DFT (r2SCAN) run on amorphous InGaZnO4 (cooled at 270 K/ps), O atom (bonded to 1 In, 1 Ga and 1 Zn; 2.71 Å from the defect) at interstitial H (charge +1; as a hydroxyl; nearest metals Ga at 2.4 Å, In at 2.6 Å, In at 2.8 Å, Zn at 2.9 Å and Ga at 3.1 Å) (remark: such values missed their lab check; a learned potential made the glass) finished: electric quadrupole coupling constant C_Q of the O-17 nucleus = 5.87 MHz, quadrupolar asymmetry = 0.66